## triclinic C8H14N2O2 (P-1)
r²SCAN+rVV10 results
effective mass of holes at an angle of 20° to [1−11]: 11 m_0
effective mass of holes at 11° to the b-axis: 13 m_0
hole effective mass along [10−1]: 20 m_0

## monoclinic Zr2V4Al3N3 (C2/c)
DFT-r2SCAN results
Zr 4d projected DOS at the Fermi level (states/eV per Zr atom): 0.46
V 3d projected DOS at the Fermi level (states/eV per V atom): 1.07
Al 3p projected DOS at the Fermi level (states/eV per Al atom): 0.10
N 2p projected DOS at the Fermi level (states/eV per N atom): 0.087